Computed values

LAK run on NbZrGe2O8 in P-4m2, at 6 GPa (remark: doubtful) finished: density of electronic states g(E) within roughly 0.4 eV on either side of the Fermi level = 0.186 states/eV per atom
DFT (PBEsol) run on hexagonal HfCo6Ge6 in #191, uniaxial strain ε = +2% along [11-20] finished: density of electronic states g(E) within roughly 0.4 eV on either side of the Fermi level = 0.715 states/eV per atom, strain energy per atom = 4.175 meV per atom, σ (uniaxial, tension positive) = 5.220 GPa
DFT (PBE) run on monoclinic RuV2NbO8 in #8 finished: density of electronic states g(E) within roughly 0.4 eV on either side of the Fermi level = 0.331 states/eV per atom, electron spin polarization in an energy window around EF = 50.89 %, largest single-site spin moment (m_max) = 0.801 μ_B
DFT-LDA run on orthorhombic CuSn2Zn3O6 in #25, at 6 GPa finished: density of electronic states g(E) within roughly 0.4 eV on either side of the Fermi level = 0.173 states/eV per atom
DFT (PBE) run on Sn2Si5C2Ge5 in R3m, +1% uniaxial strain along [0001] finished: density of electronic states g(E) within roughly 0.4 eV on either side of the Fermi level = 0.125 states/eV per atom, strain energy per atom = 1.056 meV per atom, σ (uniaxial, tension positive) = 1.621 GPa
revPBE run on orthorhombic Lu2Co3Si5 in #72 finished: density of electronic states g(E) within roughly 0.4 eV on either side of the Fermi level = 0.497 states/eV per atom, electron spin polarization in an energy window around EF = 1.22 %, largest single-site spin moment (m_max) = 0.281 μ_B
r2SCAN meta-GGA run on SnGeSi2Se8 in Pmmm finished: density of electronic states g(E) within roughly 0.4 eV on either side of the Fermi level = 0.334 states/eV per atom
SCAN run on Pb4Bi2O9 in P-3m1, on the lattice of Pb4Nb2O9 finished: density of electronic states g(E) within roughly 0.4 eV on either side of the Fermi level = 0.100 states/eV per atom